{"compound": "rhombohedral zinc metastannate (ZnSnO₃)", "space_group": "No. 167", "method": "hybrid DFT (HSE06)", "formation energy from the elements [eV atom⁻¹]": -1.60}
{"compound": "cubic PdZn₇", "space_group": "No. 225", "system": "Al on the Zn site (next to 12 Zn), sublattice concentration 1/28", "method": "DFT (r2SCAN)", "a-axis length [Å]": 7.647, "average distance from the dopant site to its 12 nearest neighbors [Å]": 2.701, "change in cell volume per atom [%]": 0.386}
{"compound": "A15 triniobium aluminide", "space_group": "No. 223", "system": "Re on the Al site, sublattice concentration 1/8", "method": "r2SCAN+SOC", "N(E) within ~0.4 eV of E_F [states/eV per atom]": 1.064}
{"compound": "monoclinic Hg₂Mg₇ZnSe₂Te₈", "space_group": "No. 8", "method": "hybrid DFT (HSE06)", "computed bandgap [eV]": 1.47}
{"compound": "InAl5As4Sb2", "space_group": "P3m1", "system": "Hg substituting for Al (site 4 of 5), 1 in 20", "method": "MACE-MPA-0 (machine-learned potential)", "substitution energy [eV]": 1.08}
{"compound": "hexagonal HfV₆Ge₆", "space_group": "No. 191", "method": "rMS-RPBEl", "computed electronic gap between occupied and empty levels [eV]": 0.000}
{"compound": "orthorhombic MgCdHg₃Te₅", "space_group": "No. 44", "system": "(0 1 0) face, film 4.6 angstroms in thickness", "method": "DFT-PBEsol", "computed minimum direct band gap [eV]": 1.475}
{"compound": "tetragonal AlTiTaO₆", "space_group": "No. 102", "method": "hybrid DFT (HSE06)", "computed minimum direct band gap [eV]": 3.700}